Simulation summary

B on Al's site next to Sc on Al's site in wurtzite AlN in P63mc (charge 0, atom: Sc with 4 N at 2.03 to 2.08 Å, part of the defect) was studied in HSE06 ΔSCF on r2SCAN geometries (remark: such values missed their lab check, which had only other elements), where its Sc 2p BE shift referenced to the scandium-on-aluminum defect with charge 0 equals 0.04 eV.
Within r2SCAN ΔSCF, Sc_Hf-F_O in monoclinic HfO2 in P2_1/c, no. 14 (charge 0, on the O site with 3 Hf at 2.04 to 2.14 Å, atom: Sc with 6 O at 2.05 to 2.31 Å and 1 F at 2.19 Å, part of the defect) (remark: such values missed their lab check, which had only other elements) is found to have a Sc 2p BE shift referenced to the scandium-on-hafnium defect with charge -1 of 0.52 eV, an initial-state Sc 2p binding-energy shift with respect to the Sc_Hf defect with charge -1 of 0.51 eV and a core-hole screening contribution to the Sc 2p binding-energy shift with respect to substitutional Sc_Hf with charge -1 of 0.01 eV.
Within PBEsol ΔSCF on r2SCAN geometries, Li on Ga's site next to Sc on Ga's site in wurtzite GaN in P63mc (charge -2, atom: Sc with 4 N at 1.98 to 2.12 Å, part of the defect) (remark: such values missed their lab check, which had only other elements) is found to have a Sc 2p BE shift referenced to the scandium-on-gallium defect with charge 0 of -1.03 eV.
Sc on Si's site next to Si on C's site in 4H-SiC in P63mc (4H polytype, charge +1, on the Si site with 4 C at 1.88 to 1.89 Å and the C site with 4 Si at 1.88 to 1.90 Å, atom: Sc with 3 C at 2.13 to 2.17 Å and 1 Si at 2.58 Å, part of the defect) was studied in r2SCAN ΔSCF (remark: such values missed their lab check, which had only other elements), where its Sc 2p BE shift referenced to the scandium-on-silicon defect with charge -1 equals 1.58 eV, its initial-state Sc 2p binding-energy shift with respect to the Sc_Si defect with charge -1 equals 1.81 eV and its core-hole screening contribution to the Sc 2p binding-energy shift with respect to substitutional Sc_Si with charge -1 equals -0.23 eV.